According to DFT (r2SCAN), neutral interstitial Pt (Pt_i) in trigonal PtBi2 (space group P-3m1, trigonal) (supercell of 27 atoms, under bismuth-rich conditions) has a formation energy E_f of 0.2 eV.